First-principles data

[r²SCAN] VCu (space group P4/mmm), on the lattice of VRh: c44 = 91.84 GPa
[DD-RSH-CAM] Bi2O9Si3 (space group P63/m, #176), under 4 GPa: calculated smallest valence-to-conduction band gap at the same k-point = 6.348 eV
[r2SCAN+SOC] AgAl2FeRh4 (space group P4/mmm, #123): magnetization M = 0.60 Bohr magnetons per atom
[WC] HfSbY (space group P4/nmm, #129): electronic DOS in a window of about ±0.2 eV centered on the Fermi energy = 0.833 states/eV per atom, Hill shear modulus = 43.73 GPa, VRH-averaged elastic modulus E = 113.7 GPa, c11 = 129.0 GPa, c12 = 88.51 GPa, c13 = 62.56 GPa